| Compound | Space group | Case | Method | Result | experimental value |
|---|---|---|---|---|---|
| Ag3BiSe4 | C2/m | (20-1) surface | r2SCAN+rVV10 | vacuum work function 5.4 eV | - |
| Cr2SiO4 | Fddd | (131) surface | r2SCAN | surface energy γ 1.1 J/m^2 | - |
| CaLaPd4Si4(112) slab | P4/mmm, No. 123 | - | r2SCAN | surface energy γ 1.2 J/m^2 | - |
| Hf2(CN2)N2 | P-3m1, No. 164 | point defect Pd_Hf | r2SCAN, against HSE06's band edges | donor level below the CBM 2.71 eV; acceptor energy level E_A measured from the top of the valence band 1.27 eV; deepest defect transition level, from the nearer of the VBM and CBM 1.27 eV; defect luminescence band maximum 1.38 eV; classical barrier for nonradiative carrier capture 0.72 eV | - |
| VNiB | Pnma, No. 62 | - | r2SCAN | total magnetic moment per atom 0.0 Bohr magnetons per atom | - |
| BiIn3Te3 | Cm, No. 8 | - | HSE06 | computed band-gap energy 0.3 eV | - |
| La3Pt4Zn4 | Immm, No. 71 | - | r2SCAN | E_f -1.0 eV atom⁻¹ | - |
| Ag3VS4 | P-43m, No. 215 | - | HSE06 | computed band-gap energy 1.8 eV | - |
| InSbSe3 | Pnma, No. 62 | - | r2SCAN+rVV10 | calculated density 5.80 g/cc; formation energy with respect to competing phases -10 meV/atom; atomisation energy per atom 3.20 eV atom⁻¹ | InSbSe3 (α, orthorhombic): density = 6.11 g/cm³ (calculated from lattice parameters) |
| MgZnO2 | Pna21 | - | r2SCAN | optical dielectric constant calculated with r2SCAN 3.38 | - |
| CaGd2Te4 | C2/m | - | HSE06 | computed band-gap energy 1.6 eV | - |
| BeSnP2(100) slab | I-42d, No. 122 | - | r2SCAN+rVV10 | surface energy γ 1.1 J/m^2 | - |